Calculated properties

At the DFT-PBEsol level, a pair made of Be substituting for La and a La vacancy defect in hexagonal lanthanum(III) oxide (in the lowest form on its migration path) (remark: the pair may not be bound; a rival form or path lies close; not checked against measurements) shows a relaxation volume of the defect with charge -4, electron chemical potential at the VBM of 2.0 Å³ and a V_rel (q = -4, EF = CBM) of 0.7 Å³.
According to DFT-r2SCAN, Sc on Ga's site next to interstitial F in wurtzite GaN [P63mc] (in its lowest form at each charge) (remark: not checked against measurements) has a relaxation volume of the defect with charge -1, electron chemical potential at the VBM of 13.5 Å³, a V_rel (q = -1, EF = CBM) of 7.7 Å³, a ∂E^f/∂ε_biax, (001) plane, tensile ε > 0, q = -1, EF = VBM of -249 meV/%, a minimum ∂E_form/∂ε over orientations, uniaxial tension along [100] with lateral relaxation, charge state -1, Fermi level at Ev of -87 meV/% and a maximum strain derivative of the defect formation energy over orientations, uniaxial tension along [100], charge state -1, Fermi level at the VBM of -78 meV/%.
According to DD-r2SCAN, a pair made of Fe substituting for Ga and Ge substituting for Ga in monoclinic gallia (in its lowest form at each charge) (remark: not checked against measurements) has a relaxation volume of the defect with charge +1, electron chemical potential at the VBM of 1.0 Å³ and a V_rel (q = +1, EF = CBM) of 8.2 Å³.
At the HSEsol level, a pair made of Hf substituting for Al and Mg substituting for Al in alpha-aluminium oxide [No. 167] (in its lowest form at each charge) (remark: not checked against measurements) shows a relaxation volume of the defect with charge +1, electron chemical potential at the VBM of 14.8 Å³ and a V_rel (q = +1, EF = CBM) of 22.7 Å³.
At the DFT-HSE06 level, Be on Ga's site next to a vacancy of As in zinc-blende GaAs [F-43m] (in its lowest form at each charge) shows a relaxation volume in charge state 0 of -18.9 Å³, a (dE_f/dε_∥)_min over orientations, (001) biaxial strain, tension positive, q = 0 of 68 meV/%, a (dE_f/dε_∥)_max over orientations, (001) biaxial strain, tension positive, q = 0 of 157 meV/%, a strain sensitivity of the defect formation energy under [110] uniaxial tensile stress, signed minimum over orientations (q = 0) of 10 meV/% and a strain sensitivity of the defect formation energy under [110] uniaxial tensile stress, signed maximum over orientations (q = 0) of 143 meV/%.
According to DFT-r2SCAN, a pair made of O in an interstitial position and a Lu vacancy defect in orthorhombic LuSi (lutetium monosilicide) [No. 63] (remark: probably only metastable against splitting into two defects) has a ΔV_rel, 192-site supercell of 6.8 Å³, a minimum interatomic distance between the defect atom and Si of 1.83 angstrom, an offset of the O atom from the centre of the vacant lattice site of 2.97 angstrom and a net atomic charge of the O defect atom from Bader analysis of -1.55 e.
According to DFT-r2SCAN, a pair made of As substituting for Si and N substituting for C in 4H-silicon carbide (in its lowest form at each charge) (remark: the pair may not be bound; not checked against measurements) has a relaxation volume of the defect with charge +2, electron chemical potential at the VBM of 0.1 Å³, a V_rel (q = +2, EF = CBM) of 0.8 Å³, a ∂E^f/∂ε_biax, (001) plane, tensile ε > 0, q = +2, EF = VBM of -76 meV/%, a minimum ∂E_form/∂ε over orientations, uniaxial tension along [100] with lateral relaxation, charge state +2, Fermi level at Ev of -32 meV/% and a maximum strain derivative of the defect formation energy over orientations, uniaxial tension along [100], charge state +2, Fermi level at the VBM of -27 meV/%.
According to DFT-r2SCAN, a pair made of Mg substituting for In and Sn substituting for In in bixbyite indium sesquioxide (in its lowest form at each charge) (remark: not checked against measurements) has a relaxation volume of the defect with charge +1, electron chemical potential at the VBM of -6.6 Å³ and a V_rel (q = +1, EF = CBM) of -1.2 Å³.
According to DFT-HSE06, B in an interstitial position in zinc blende cadmium telluride (in the lowest form on its migration path) (remark: not checked against measurements) has a relaxation volume of the defect with charge +3, electron chemical potential at the VBM of 66.6 Å³ and a V_rel (q = +3, EF = CBM) of 107.9 Å³.
According to DFT-HSE06, Al on Hf's site next to Si on Hf's site in HfO2 [Pca21] (in its lowest form at each charge) (remark: not checked against measurements) has a relaxation volume of the defect with charge -3, electron chemical potential at the VBM of 9.4 Å³, a V_rel (q = -3, EF = CBM) of 5.2 Å³, a ∂E^f/∂ε_biax, (001) plane, tensile ε > 0, q = -3, EF = VBM of -285 meV/% and a formation energy strain slope, uniaxial tension ∥ [100], q = -3, EF − E_VBM = 0 of -23 meV/%.
According to HSEsol, a pair made of F substituting for O and La substituting for Hf in tetragonal HfSiO4 (hafnium orthosilicate) [No. 141] (in its lowest form at each charge) (remark: not checked against measurements) has a relaxation volume of the defect with charge +1, electron chemical potential at the VBM of 17.6 Å³ and a V_rel (q = +1, EF = CBM) of 21.2 Å³.
According to DFT-r2SCAN, interstitial Br (Br_i) diffusion in tetragonal TiAl3 (titanium trialuminide) [No. 139] (at rest Br takes a site of Al and pushes that atom out, at the highest saddle for diffusion in three dimensions, Br next to 4 Al and 2 Ti, host Al displaced off the lattice sites) (remark: rough, from a coarse k-mesh) has an Ω_rel of 32.6 Å³.